With TASK, we obtain for an O vacancy with extra NH, near the a-HfO2/a-In2O3 interface (1.3 Å into the amorphous In2O3 from interface 1) (remark: one site in one model; a metastable level in HSE06; the glass itself may hold the carrier; its depth differs with its charge; the same calculation in HSE06 missed its lab check) a (+2/+1) charge transition level above the VBM of amorphous In2O3 of 1.27 eV.